Relaxed structures from a DFT study of the gas-phase abstraction Ni(dmap)2 + CH3 → Ni(CH3N(CH3)CH2C(CH3)O)(dmap) + CH4; dmap: 1-dimethylamino-2-propoxide

They can include metastable forms and fragments. Learned potentials proposed many of the starting structures.

The reactants' complex (11 C, 27 H, 2 N, 1 Ni and 2 O atoms, doublet), relaxed in ωB97X-D3(BJ):
43
pbc="F F F"
Ni 0.128 0.054 0.151
C 1.961 3.043 -1.687
H 1.254 3.88 -1.786
H 2.726 3.137 -2.476
H 2.453 3.127 -0.704
C 1.208 1.716 -1.782
H 0.728 1.678 -2.786
O 0.219 1.623 -0.798
C 2.191 0.537 -1.689
H 2.763 0.409 -2.629
H 2.912 0.736 -0.882
N 1.473 -0.693 -1.329
C 0.605 -1.176 -2.405
H 1.19 -1.472 -3.298
H -0.105 -0.388 -2.695
H 0.039 -2.044 -2.041
C 2.362 -1.756 -0.867
H 1.754 -2.589 -0.49
H 2.978 -1.384 -0.037
H 3.028 -2.107 -1.679
C -1.551 -3.052 2.172
H -2.355 -3.091 2.926
H -1.893 -3.577 1.265
H -0.675 -3.588 2.566
C -1.169 -1.614 1.832
H -0.839 -1.12 2.775
O -0.144 -1.6 0.885
C -2.366 -0.834 1.276
H -2.759 -1.398 0.416
H -3.184 -0.72 2.014
N -1.907 0.477 0.785
C -2.71 0.974 -0.334
H -3.759 1.156 -0.03
H -2.259 1.902 -0.709
H -2.701 0.236 -1.15
C -1.85 1.481 1.849
H -1.353 2.382 1.463
H -1.267 1.098 2.696
H -2.865 1.743 2.206
C 1.277 0.63 1.567
H 1.174 1.719 1.655
H 2.307 0.36 1.299
H 0.981 0.107 2.486
